Q: What does PBEsol + Landauer transport give for the asymmetric 61.9° grain boundary (1 -5 5)/(-7 -1 1) (Σ17) in fluorite AuAl2 (remark: the same calculation in r2SCAN missed its lab check on pure metals' clean boundaries)?
A: The area-normalized resistance is 1.23 fΩ m², the mean electron reflectivity seen from the (1 -5 5) grain is 47.1 %, the mean electron reflectivity seen from the (-7 -1 1) grain is 48.2 % and the Landauer G/A is 0.3874 ×10¹⁵ S/m².

Task: estimate the transition-state theory on ωB97M-V//PBE0-D3(BJ) result for the gas-phase reaction W(OiPr)5 → WH(OiPr)4 + Me2CO (remark: not checked against measurements; the saddle lies below the separated products).
Answer: lg(k∞/s⁻¹) at T = 200 °C -4.0, lg(k∞/s⁻¹) at T = 300 °C -1.0 and lg(k∞/s⁻¹) at T = 400 °C 1.1

Task: estimate the PBEsol result for (0001) cleavage through a layer of substitutional As on Co sites in Co (P63/mmc, No. 194) (As areal density 4.78 nm⁻², i.e. 1 per 4 in-plane primitive cells, uncharged cell, interlayer spacing 1.98 Å at the cut).
Answer: rigid-body separation energy E_sep at a crack opening of 2.2 Å 3.840 J/m^2 and energy per unit area to pull the two halves far apart without relaxation 4.106 J/m^2

Q: What does transition-state theory on r²SCAN+rVV10 give for the reaction N-H* + SiMe3(NMe2) → N-SiMe3* + HNMe2 (SiMe3(NMe2) = (dimethylamino)trimethylsilane) on Si(100)-(2×1) with one Si–NH2 and one Si–H per dimer and all Si–NH2 sites along the same edge of the row (10 Pa gas pressure, 1.18 nm² cell) (remark: this method missed its lab check on sticking probabilities)?
A: The activation energy of the reaction from the adsorbed state, from the local Arrhenius slope at 250 °C is 1.24 eV, the log10 A (s⁻¹), reaction from the adsorbed state, 250 °C is 10.6, the log10 of the forward rate constant from the adsorbed state (s⁻¹) at 250 °C is -1.4, the log10(k_rev/s⁻¹) at 250 °C is -2.9 and the log10 of the fraction of impinging molecules that react at 250 °C is -14.4.

Q: What does LAK on r²SCAN geometries give for a Ga atom (neighbours O at 1.86, 1.86 and 1.88 Å; nearest metal Ga at 2.76 Å; 1.92 Å from the defect) with the most spin in its sphere at an O vacancy (charge +1; the missing O was bonded to 4 Ga; nearest metals Ga at 1.9 Å, Ga at 2.3 Å, Ga at 2.3 Å, Ga at 2.4 Å and Ga at 3.2 Å) in amorphous indium-gallium oxide (1:2 In:Ga) (remark: not checked against measurements; a learned potential made the glass; the isotropic part lacks core polarization; this form is never the stable one in HSE06)?
A: The ⁶⁹Ga isotropic hyperfine coupling constant is 2106 MHz, the gallium-69 principal hyperfine value of least magnitude is 2021 MHz, the ⁶⁹Ga HFC tensor principal value of intermediate magnitude is 2023 MHz and the ⁶⁹Ga hyperfine tensor eigenvalue of greatest magnitude is 2273 MHz.

Q: What does HISS give for an O vacancy near the interface of SiO2 on the (0001) and (000-1) faces of 4H-SiC (3.1 Å inside the amorphous SiO2 layer from interface 1, which it forms with the Si face ((0001)) of 4H-SiC, at a site with 2 bonds to Si) (remark: one site in one model; shallow levels aren't counted)?
A: The stable charge state in the p-type limit (E_F at the top of the 4H-SiC valence band) is 2 e and the thermodynamically stable charge state with the Fermi level at the 4H-SiC CBM is 0.00 e.

Task: estimate the r²SCAN+rVV10 result for EtNH2 adsorbed on hydroxylated anatase TiO2(001), with 4.7 terminal OH per nm² (coverage 0.78 per nm², reacted: C2H8N (with H from the surface, unbound)) (remark: not checked against measurements; the real surface's reconstruction is left out; other products may be lower).
Answer: reaction energy for chemisorption from the gas, with reaction at the surface (negative = exothermic) -1.29 eV

Task: estimate the DD-PBE0 result for interstitial H in non-crystalline In-Zn oxide of metal ratio In:Zn = 2:1 (sample #1 (168 atoms), Fermi level at the CBM, relative to ½H2) (remark: a learned potential made the glass; not checked against measurements).
Answer: formation energy of the energetically most favourable site, charge +1 -1.17 eV and defect formation energy at the lowest-energy site (q = -1, only the hydride counted for q = -1) 0.80 eV

Q: What does r²SCAN+rVV10 give for SiF4 on monoclinic HfO2(001) after fluorination to 7.6 bridging F per square nanometre (non-dissociative adsorption, θ = 0.95 nm⁻²) (remark: one of several forms of this termination; the surface is metastable, as it has a lower form; at best metastable, as a reacted form is lower in r2SCAN+rVV10)?
A: The shortest interfacial F-Hf bond, adsorbate F to substrate Hf is 2.23 angstrom, the shortest interfacial Si-O bond, adsorbate Si to substrate O is 1.66 angstrom and the largest-magnitude change in Si-F bond length on adsorption (signed) is 0.268 angstrom.

Task: estimate the a mean-field microkinetic model on optB88-vdW//rev-vdW-DF2 (worse than guessing on published processes) result for thermal TiSi2 ALD (first pulse: TiF4, second pulse: SiH3Cl, substrate: Si-terminated TiSi2(111), Strukturbericht C54) (doses: 10 Pa for 2 s then 100 Pa for 10 s, with 5 s purges) (remark: this model missed its lab check; some by-products' volatility is assumed; saturation is unsure, as dense layers rebuild the surface; a dose's limit may be the assumed depth at some temperatures).
Answer: low-temperature edge of the ALD window for temperatures scanned from 50 to 400 °C 225 °C and maximum ALD window temperature in a 50–400 °C scan 400 °C

Task: estimate the PBEsol result for the band of the O-H stretch of OH bonded to two Sr (4 modes per cell) on hydroxylated tetragonal SrTiO3(001), SrO-ended, with 3.3 OH that bridge two Sr and 3.3 lattice OH per nm² (cell area 1.2 nm²) (remark: the real surface's full reconstruction is left out).
Answer: avg. bond length (stretching bonds) 0.968 angstrom

Task: estimate the harmonic transition-state theory on r²SCAN+rVV10//rev-vdW-DF2 result for the surface reaction CH3CH2CH3_ads → CH3CH2CH2_ads + H_ads on HfN(100), Hf/N termination (remark: the same calculation in rev-vdW-DF2 missed its lab check on barriers; the program warned about an electronic state).
Answer: log10 of the forward rate constant in s⁻¹ at 200 °C 0.4, log10 of the forward rate constant in s⁻¹ at 300 °C 2.5, log10 of the forward rate constant in s⁻¹ at 400 °C 3.9, log10 k_b (s⁻¹ per site, unit coverages) at 300 °C -2.0 and log10 of the reactive sticking coefficient at 300 °C -8.6

Task: estimate the PBEsol result for N at the coincidence interface of Cu(111) with N-terminated TiN(111) (one solute atom per 0.66 nm², matched at 4:3 surface cells, rotated by 30°, TiN strained by -2.4% and -2.4%) (remark: the same calculation in r2SCAN missed its lab check; an idealized interface, with no sites tried inside the TiN).
Answer: Rice-Wang strengthening energy per solute atom (positive = strengthening, negative = embrittling), solute remaining on the TiN surface -1.79 eV

Task: estimate the LAK on r²SCAN geometries result for an In atom (bonded to 5 O at 2.07 to 2.23 Å) in amorphous In-Ga-Zn oxide (In:Ga:Zn = 4:1:1) (defect-free, quenched sample 4) (remark: such values missed their lab check, which had only other elements; a learned potential made the glass).
Answer: C_Q (e²qQ/h) of ¹¹⁵In 339 MHz

Task: estimate the PBEsol with a finer k-mesh on r²SCAN+rVV10 geometries result for a shorted capacitor of tetragonal (P4mm) BaTiO3 (001) between RuO2-ended SrRuO3(001) electrodes (17 cation planes thick, ending in BaO, at -3% biaxial strain, cubic perovskite SrRuO3 strained to fit the film, abrupt single-domain model) (remark: the same calculation in HSE06 missed its lab check; sensitive to the k-mesh; sensitive to spin; carriers spilled into the film in r2SCAN+rVV10, so barriers and fields reflect a pinned band edge, not the interface).
Answer: electron barrier height for polarization directed away from the interface 0.99 eV, conduction-band offset from the electrode Fermi level (P toward the interface) -0.17 eV, φ_Bp at the interface where P points from the electrode into the film 0.88 eV and hole barrier height for polarization directed toward the interface 2.04 eV

Q: What does RPBE give for a regular silicon-silicon bond close to the Si(001)/nitrided SiO2 interface (1.2 Å into the Si from interface 1, total charge 0, reaction: Si-Si + H2S → Si-SH + H-Si) (remark: one path at one site in one model; not checked against measurements)?
A: The forward reaction barrier is 2.25 eV, the reverse barrier is 0.96 eV and the reaction energy, ΔE is 1.29 eV.

Task: estimate the PBE0-D3(BJ)//ωB97X-D3(BJ) result for the reactant complex of the gas-phase ligand exchange Ir(Me-amd)(CO)2 + BH3 → IrH(CO)2 + BH2N(C(CH3)(NCH3))(CH3) (singlet; Me-amd: N,N'-dimethylacetamidinate) (remark: not checked against measurements).
Answer: enthalpy relative to the separated reactants at 298 K -111.8 kJ/mol

Task: estimate the B2GP-PLYP-D3(BJ)//ωB97X-D3(BJ) result for the gas-phase dissociative ionization e⁻ + WCp(CO)2 → WCp(CO)⁺ + CO + 2 e⁻ (remark: not checked against measurements; a ground state's spin is unsure).
Answer: 0 K thermochemical threshold energy 8.99 eV

Task: estimate the ωB97M-V//PBE0-D3(BJ) result for the gas-phase reaction Zr(OiPr)4 + NH3 → Zr(NH2)(OiPr)3 + iPrOH (remark: not checked against measurements).
Answer: ΔH(298 K) of reaction 79.2 kJ/mol, reaction Gibbs energy, Δ_rG, at T = 298 K and p = 1 bar 69 kJ/mol, reaction Gibbs energy, Δ_rG, at T = 500 K and p = 1 bar 60 kJ/mol and reaction Gibbs energy, Δ_rG, at T = 700 K and p = 1 bar 49 kJ/mol

Task: estimate the PBEsol result for t-phase Hf0.5Zr0.5O2 (P42/nmc) with 6.25% Mg (cation-site basis) and 3.12% compensating O vacancies (O-site basis) (in-plane lattice fixed to the polar phase's (001) plane at -2% biaxial strain, most stable orientation of this phase, one Hf15Zr15Mg2O62 special quasirandom structure) (remark: not checked against measurements; the tetragonal cell is distorted, and is tetragonal only on average).
Answer: orientationally averaged ε_∞ 5.21

Q: What does RPBE//rev-vdW-DF2 give for Hf7P4 (C2/m, No. 12) (remark: not checked against measurements)?
A: The E_form (from solid Hf and black phosphorus) is -1.0 eV/atom.

Task: estimate the scalar-relativistic LDA result for an isolated neutral Na–Lu atom pair (most stable electronic state found, E = 0 for the dissociated atoms) (remark: not checked against measurements).
Answer: interaction energy ΔE_int at 0.25 Å 7462.1 eV, interaction energy ΔE_int at 0.3 Å 4787.5 eV, interaction energy ΔE_int at 0.35 Å 3164.6 eV, interaction energy ΔE_int at 0.4 Å 2177.1 eV, interaction energy ΔE_int at 0.45 Å 1548.7 eV and interaction energy ΔE_int at 0.5 Å 1125.6 eV

Task: estimate the HSE06-D3//r²SCAN+rVV10 result for SiCl2 adsorbed on the amorphous Al2O3 surface carrying 7.2 OH per square nanometre (coverage 0.90 per nm², reacted: SiOHCl2 (with OH from the surface, on Al)) (remark: not checked against measurements; one small patch, and a learned potential made the glass; the surface is metastable, as it has a lower form; other products may be lower).
Answer: reaction energy for chemisorption from the gas, with reaction at the surface (negative = exothermic) -2.14 eV

Task: estimate the RPBE//r²SCAN+rVV10 result for the reaction ZrCl* + 3 F* → Zr vacancy + ZrF3Cl(g) at a top Zr atom (originally bonded to 6 F) on glassy ZrF4 (1.39 nm² surface cell) (remark: not checked against measurements; one site of one small amorphous model).
Answer: ΔE_des of the etch product 1.23 eV